Calculated properties

Within PBEsol + non-self-consistent spin-orbit coupling on rescaled r2SCAN geometries, a free-standing 0.8 nm thick (10-10) film of Pd2Al3 (P-3m1) (7 atomic layers, both faces Al-terminated, 300 K, current along [1-210]) (remark: not checked against measurements) is found to have a Sharvin conductance per unit width of 4.52 G₀/nm, a conductance per unit cross-section in the ballistic limit of 0.437 ×10¹⁵ S/m², a ballistic G/A as a fraction of the bulk value of 0.787 and an electrical conductivity normalized to the bulk value for the same constant relaxation time of 0.583.
Within PBEsol on r2SCAN+rVV10 geometries, a short-circuited Mo(110)/Hf₀.₅Zr₀.₅O₂(001)/Mo(110) capacitor with a polar Pca2_1 film (8 cation layers thick, ordered cation sublattice, bcc Mo matched to the film's in-plane cell, single-domain model with abrupt interfaces, polarization taken relative to cubic fluorite, Nb-substituted first electrode plane at the top interface) (remark: not checked against measurements; such voltages were far off in lab checks, mostly with the wrong sign) is found to have a built-in potential at zero displacement field (top minus bottom electron barrier) of -0.41 V.
The reaction BCl3(g) → BCl2* + Cl* (dissociative adsorption) at the two atoms of one dimer (bare Ge and bare Ge) on otherwise Cl-covered Ge(001)-2×1 (2.56 nm² cell) was studied in HSE06-D3(BJ)//r2SCAN+rVV10 (remark: r2SCAN+rVV10 missed its lab check on barriers; a barrierless path may exist), where its energy barrier measured from the adsorbed state equals 0.12 eV, its saddle-point energy relative to the separated reactants equals -0.52 eV, its reverse reaction barrier equals 0.76 eV and its overall energy barrier (largest rise from any state to a later one) equals 0.12 eV.
Within r2SCAN+rVV10, the reaction I(g) → I(surface) on initially bare Si(100), with buckled dimers (p(2×2)), after adsorbing 6.8 I per nm² (1.18 nm² cell) (remark: this method missed its lab check on metals) is found to have an average reaction energy from zero to this coverage of -2.98 eV.